{"compound": "vitreous Ta3N5", "system": "reaction Ta-N + H2 → Ta-H + H-N of one molecule with one Ta-N bond, one representative bond, d(Ta–N) = 2.18 Å, forming ∠Ta–N–Ta = 92° and 95°, attacked Ta bound to 6 N, leaving N to 3 Ta", "method": "transition-state theory on r2SCAN+rVV10", "remark": "not checked against measurements; a learned potential made the glass; may be several orders of magnitude too high; the search is unsure in glasses with a metal; includes the molecule's move from another atom, where it may react more easily; the attacked bond doesn't fully break; no tunnelling or back reaction", "log10 of the rate constant in s⁻¹ (once the molecule is beside the bond, 25 °C)": 4.1}
{"compound": "amorphous Si2N2O", "system": "reaction Si-O + CH3OH → Si-OCH3 + H-O of one molecule with one Si-O bond, at one 1.61 Å bond picked as typical, with the attacked Si bonded to 3 O and 1 N, and the leaving O to 2 Si at an angle of 114° to the bond", "method": "transition-state theory on r2SCAN+rVV10", "remark": "not checked against measurements; a learned potential made the glass; may be several orders of magnitude too high; the attacked bond doesn't fully break; no tunnelling or back reaction", "log10 of the rate constant in s⁻¹ (once the molecule is beside the bond, 25 °C)": -21.0, "log10 of the rate per bond in s⁻¹ (in equilibrium with the gas at 1 bar, 25 °C)": -58.6}